Ga vacancy near the interface of Al2O3 on GaN(0001), 6.1 Å inside GaN from its Ga-polar (0001) interface with Al2O3 (interface 1), bonded to 4 N
functional: r²SCAN
remark: one site in one model; a metastable level in HSE06; the defect moves or rebonds away from this site; the same calculation in HSE06 missed its lab check
Fermi level position above the GaN VBM where the stable charge state changes between +3 and +2: 0.37 eV

an O vacancy near the interface of SiO2 on the polar faces of GaN, 4.1 Å into the amorphous SiO2 from interface 2, the N face, (000-1), of GaN against SiO2, at a site bonded to 2 Si
functional: r²SCAN
remark: one site in one model; a metastable level in HSE06; the same calculation in HSE06 missed its lab check
Fermi level position above the GaN VBM where the stable charge state changes between +2 and +1: 0.38 eV
Fermi level position above the GaN VBM where the stable charge state changes between +1 and 0: 0.34 eV